HSE06 at r2SCAN's lattice run on zinc-blende GaAs (F-43m, cubic), substitutional O on the As site next to substitutional Mg on the Ga site, Cs geometry, charge q = -2 finished: average O–Ga bond length (2 bonds of the defect O, 64-site supercell, single k-point) = 1.908 Å, bond length r(Mg–O) at the defect centre (64-site cell, one-point Brillouin-zone sampling) = 2.010 Å